Computed values

The etch step (*O)2SiF2 + CHF3(g) → (*O)SiF3 + *OCHF2 (CHF3 breaking the Si-O back bond) on hydroxylated α-quartz SiO₂(0001) (9.7 geminal silanols/nm²) (simulation cell of 1.44 nm²) was studied in r²SCAN+rVV10, where its length of the new Si-F bond in the product equals 1.58 Å and its length of the new O-C bond in the product equals 1.35 Å.
Within r²SCAN+rVV10, the etch step (*N)2(*NH)SiF + HF(g) + NH3(g) → (*N)2SiF2···*NH2 + NH3(g) (HF adding across the Si-N back bond (to *NH), with NH3 as the proton's relay) on β-Si₃N₄(0001) passivated by 6.0 OH and 6.0 NH per nm² (surface area of 1.50 nm² per cell) (remark: the surface is metastable, as it has a lower form) is found to have a length of the new Si-F bond in the product of 1.66 Å and a length of the new N-H bond in the product of 1.03 Å.
The etch step (*Si)2(*SiCl)SiCl + HF(g) → (*Si)2SiClF + *SiHCl (HF breaking the Si-Si dimer bond) on Cl-terminated Si(100)-(2×1) (one Cl per dimer atom) (simulation cell of 1.18 nm²) was studied in r²SCAN+rVV10, where its length of the new Si-F bond in the product equals 1.60 Å and its length of the new Si-H bond in the product equals 1.50 Å.